Calculated properties

crystal, system, functional, remark, ¹¹⁵In C_Q [MHz]
amorphous InGaZnO4 of low density (5.24 g/cm³), "In atom (bonded to 5 O at 2.07 to 2.26 Å), defect-free, quenched sample 6", LAK on r2SCAN geometries, "such values missed their lab check, which had only other elements; a learned potential made the glass", 92